Simulation summary

We ran finite-field PBEsol on those unreacted O-H bonds that were held in place (1 per cell) around the step O-MoOCl3* + H → O-MoOCl2* + HCl (earlier: MoOCl4 binds at O-H and loses Cl as HCl) on α-cristobalite SiO2(101) surface with 4.9 single silanol groups per nm² (1.6 nm² cell) (remark: not checked against measurements; the product may have lower forms; each bond is taken as a local mode) and found that its summed IR stretch intensity (after the step, E ⊥ surface) is 6 km/mol.